DFT results

PET-OMat-S (machine-learned potential) run on trigonal V₆PN₂ (space group P312, no. 149) finished: volume = 11.9 Å³ per atom
GGA-PBE run on monoclinic Ba₂Bi₂O₅ (space group P2₁/c, no. 14) finished: volume = 19.7 Å³ per atom
PET-OMat-S (machine-learned potential) run on trigonal MgZn₃O₄ (space group P3m1, no. 156), biaxial ε_∥ = +0.8%, (0001) plane finished: volume = 12.5 Å³ per atom
MACE-MPA-0 (machine-learned potential) run on CaSnSe2 (space group R-3m) finished: volume = 27.9 Å³ per atom
GGA-PBEsol run on monoclinic FePt₃B₄ (space group Cm, no. 8) finished: volume = 10.0 Å³ per atom
PET-OMAD-S (machine-learned potential) run on monoclinic PtPd₂NiSi₄ (space group Pm, no. 6) finished: volume = 14.0 Å³ per atom
GGA-PBEsol run on monoclinic RuPd₂NiSi₄ (space group Pm, no. 6), -1.2% uniaxial deformation along [100] finished: volume = 13.5 Å³ per atom
GGA-PBE run on HfZr2NbO8 (space group Pmm2) finished: volume = 11.3 Å³ per atom
LAK run on tetragonal BaSrW₂O₈ (space group I-4, no. 82), biaxial ε_∥ = +1.5%, (001) plane finished: volume = 16.4 Å³ per atom
PET-MAD-S 1.6 (machine-learned potential) run on orthorhombic HfZr₃O₈ (space group Amm2, no. 38), biaxial ε_∥ = -3%, (001) plane finished: volume = 10.7 Å³ per atom
PET-MAD-S 1.6+D3(BJ) (machine-learned potential) run on trigonal TiSnSe₄ (space group P3m1, no. 156), +1.5% uniaxial deformation along [0001] finished: volume = 24.6 Å³ per atom
vdW-DF-C09 run on triclinic Hf₂ZrSnO₈ (space group P1, no. 1), +2.4% uniaxial deformation along [001] finished: volume = 11.9 Å³ per atom